Computed values

formula  space group  functional  result
GaGeSe  R-3m  HSE  calculated band gap E_g 1.03 eV
Rh5Ru4  I4/mmm  phonons alone in r2SCAN, at 300 K  electronic mean free path ℓ at room temperature 6.5 nm; phonon contribution to the electrical resistivity at room temperature 13.27 μΩ-cm